Simulation summary

## InGa5TeSe3S2 (Cm)
PBEsol+D3(BJ) results
remark: doubtful: it includes the strain energy of another functional's geometry
energy of mixing from InGa5TeSe5 and InGa5TeS5 in the Cm structure: 1.268 meV/atom

## InGa5TeSe2S3 (Cm)
HSE06+D3(BJ) results
remark: doubtful: it includes the strain energy of another functional's geometry
energy of mixing from InGa5TeSe5 and InGa5TeS5 in the Cm structure: 4.149 meV/atom

## InGa5TeSeS4 (Cm)
MACE-MPA-0 (machine-learned potential) results
remark: doubtful: it includes the strain energy of another functional's geometry
energy of mixing from InGa5TeSe5 and InGa5TeS5 in the Cm structure: 0.420 meV/atom